Calculated properties

Na7O2Cl3 (space group Immm)
functional: r2SCAN meta-GGA
net spin moment: 0.0 μB per atom

Au$_2$Hg$_2$Pb (101) (space group #139)
functional: r2SCAN meta-GGA
remark: perhaps lowered by a distortion
specific surface energy: 0.4 J m-2

CsTh$_2$ZrAs$_4$ (space group #166)
functional: r2SCAN meta-GGA
ρ$_{calc}$: 7.01 g/cm3
crystal binding energy relative to isolated atoms: 4.98 eV/atom
total DOS at the Fermi energy: 0.35 per eV per atom

IrSe$_2$ (iridium diselenide) (space group #12)
functional: r2SCAN meta-GGA
heat of formation: -0.4 eV/atom

ThRu$_3$Si$_2$ (space group #191), compare: mixture
functional: PBE against the same mixture
PBE energy relative to the mixture of competing phases: 46 meV atom⁻¹

CaLa$_2$PtGe$_2$ (space group #63)
functional: r2SCAN meta-GGA
heat of formation: -1.0 eV/atom

ZrSi$_3$ (space group #63), ISPIN = 1
functional: r2SCAN meta-GGA
ρ$_{calc}$: 4.06 g/cm3
crystal binding energy relative to isolated atoms: 5.23 eV/atom
total DOS at the Fermi energy: 0.26 per eV per atom

BaPdAl (space group #109)
functional: r2SCAN meta-GGA
computed bandgap: 0.0 eV

Ba$_2$YBiO$_6$ (space group #148)
functional: DD-r2SCANH with spin-orbit coupling
computed bandgap: 4.7 eV

Al (space group Fm-3m), (100) surface
functional: DFT (PBE)
work function φ: 4.2 eV
experiment: work function 4.2 eV (fcc, single crystal, (100) face)

KZr2S2 (space group P-3m1)
functional: r2SCAN meta-GGA
remark: the magnetic order is undecided
maximum atomic magnetic moment μ$_{max}$: 0.08 Bohr magnetons
saturation magnetization: 0.04 T
magnitude of the spin polarization at the Fermi level: 45 %
FM stabilisation energy against the most favourable competing order: 0.0 meV per magnetic atom

H$_3$C–Si–CH$_2$–Si(O)–H surface dimer under +1.5% strain
functional: DFT (PBE)
strain and steric energy penalty: 1.33 eV per dimer